RbRu2F6 (space group R-3m) by r2SCAN meta-GGA → ρ 4.74 g cm⁻³, decomposition energy (negative if stable) 120 meV/atom, E_coh 4.07 eV per atom, total density of states (TDOS) at EF 0.16 per eV per atom